Calculated properties

When an adsorbed copper cluster of 4 atoms on clean IrO2(110) (lowest flat-lying form) is calculated with r²SCAN+rVV10 (remark: the thin slab distorts), the min. d(Cu–Cu), intracluster is 2.44 Å, the shortest distance to a surface O atom is 1.94 Å, the net atomic charge summed over the cluster, Bader method is 1.65 e, the cluster net spin magnetic moment from Hirshfeld analysis is 0.0 Bohr magnetons and the cluster/support interaction energy with the isolated cluster kept at its adsorbed geometry (positive for attraction) is 10.00 eV.